First-principles data

We ran LAK on r2SCAN geometries on an In atom (bonded to 6 O; 3.03 Å from the defect) at interstitial H (charge +1; as a hydroxyl; nearest metals In at 2.4 Å, In at 2.6 Å, Ga at 2.9 Å, In at 3.0 Å and Ga at 3.1 Å) in amorphous InGaZnO4 (remark: such values missed their lab check, which had only other elements; a learned potential made the glass) and found that its C_Q (e²qQ/h) of ¹¹⁵In is 95 MHz. When an In atom (bonded to 4 O; 3.99 Å from the defect) at an O vacancy holding one H (charge +1; as H on metal; the missing O was bonded to 4 In; nearest metals In at 1.9 Å, In at 2.2 Å, In at 2.3 Å, In at 2.5 Å and In at 3.7 Å) in amorphous In2O3 is calculated with LAK on r2SCAN geometries (remark: such values missed their lab check, which had only other elements; a learned potential made the glass), the C_Q (e²qQ/h) of ¹¹⁵In is 101 MHz.